Computed values

formula  space group  method  electrons per atom (filled shells, Y 4d)  electrons per atom (filled shells, Cu 3d)  band centre from the valence band top (filled shells, Cu 3d) [eV]  electrons per atom (filled shells, Se 4p)  band centre from the valence band top (filled shells, Se 4p) [eV]
Y3CuSe6  P21/m  r²SCAN  1.8  9.7  -1.92  4.6  -2.76